First-principles data

formula & space group & functional & magnetic moment [μ_B/atom] \\
\hline
SrTiCu & I4/mmm & DFT-r2SCAN & 0.1 \\
chlorine pentafluoride (ClF5) & Cmc21 & DFT-r2SCAN & 0.0 \\